Computed values

At the PBEsol+DMFT level, monoclinic TiCrP8 (space group #5) shows a max. long-lived d moment (PM state) of 0.698 Bohr magnetons, a largest instantaneous d-shell moment m_inst of 2.007 Bohr magnetons and a quasiparticle mass enhancement of 1.508.
At the PBEsol+DMFT level, Ni substituting for Sn in chalcopyrite ZnSnP2 (space group I-42d) (1 in 10) shows a max. long-lived d moment (PM state) of 0.173 Bohr magnetons and a largest instantaneous d-shell moment m_inst of 0.941 Bohr magnetons.
According to PBEsol+DMFT, monoclinic Fe5Sn (space group #12) has a max. long-lived d moment (PM state) of 2.134 Bohr magnetons and a largest instantaneous d-shell moment m_inst of 2.503 Bohr magnetons.
At the PBEsol+DMFT level, trigonal PbMn2Cl6 (11-20) (space group #162) (12.9 Å film) shows a max. long-lived d moment (PM state) of 4.867 Bohr magnetons and a largest instantaneous d-shell moment m_inst of 4.880 Bohr magnetons.
At the PBEsol+DMFT level, substitutional Cr on the Ti site in rhombohedral BaTiO3 (25% Cr) shows a max. long-lived d moment (PM state) of 1.990 Bohr magnetons and a largest instantaneous d-shell moment m_inst of 2.343 Bohr magnetons.
At the PBEsol+DMFT level, hexagonal LaRuIn (10-10) (space group #189) (6.4 Å film) shows a max. long-lived d moment (PM state) of 0.096 Bohr magnetons, a largest instantaneous d-shell moment m_inst of 1.450 Bohr magnetons and a quasiparticle mass enhancement of 1.065.
According to PBEsol+DMFT, tetragonal FePt2Zn (110) (space group #123) (5.9 Å film) has a max. long-lived d moment (PM state) of 2.908 Bohr magnetons and a largest instantaneous d-shell moment m_inst of 3.033 Bohr magnetons.
According to PBEsol+DMFT, tetragonal La2Pd4InGe3 (space group #115) has a max. long-lived d moment (PM state) of 0.018 Bohr magnetons and a largest instantaneous d-shell moment m_inst of 0.770 Bohr magnetons.